compound  case  functional  remark  result
the gas-phase reaction HF + SiCl(OSiH3)3 → HCl + SiF(OSiH3)3  second reactant: a molecular model of a chloride; surface modeled: silica  ωB97M-V//ωB97X-D3(BJ)  not checked against measurements  activation enthalpy at 298 K relative to the separated reactants on the singlet surface 103.2 kJ mol⁻¹
gas-phase reaction Ca(OEt)2 → CaH(OEt) + MeCHO  -  r2SCAN-D4//PBE0-D3(BJ)  not checked against measurements; the saddle lies below the separated products  one-step activation enthalpy at 298 K 151.1 kJ mol⁻¹